compound, symmetry, case, theory, remark, result
MgSc2MoO6, R3, "neutral Sc on the Mo site, 40-atom cell, from the pure elements", r²SCAN+rVV10, doubtful: it includes the strain energy of another functional's geometry, formation enthalpy -5.6 eV
TiRuAl5, P4/mmm, "Hf atom occupying a Ti lattice site, 1 in 4", DFT (PBEsol), -, substitution energy -0.1 eV